Calculated properties

* LiIrBiAsO6 (R3): r2SCAN meta-GGA (remark: doubtful: the cell and its end members may not have kept one structure) energy of mixing from LiIrBi2O6 and LiIrAs2O6 in the R3 structure -67.69 meV/atom